Simulation summary

| Formula | Space group | Method | net magnetic moment μ [μ_B/atom] |
|---|---|---|---|
| SrRh2Sb2 | I4/mmm | DFT-r2SCAN | 0.18 |
| Sr2MgMn2P2O2 | I-4m2 | DFT-r2SCAN | 0.00 |